## interstitial H near the interface of Al2O3 on As-terminated In0.5Ga0.5As(001), 9.2 Å into the In0.5Ga0.5As from interface 1, the upper As-terminated (001) face of In0.5Ga0.5As against Al2O3, bonded to 1 As + 1 In at charge +1, bonded to 1 Ga at charge -1
HSE06 results
remark: one site in one model; shallow levels aren't counted
stable charge state for EF from EV to EC in In0.5Ga0.5As: 1 e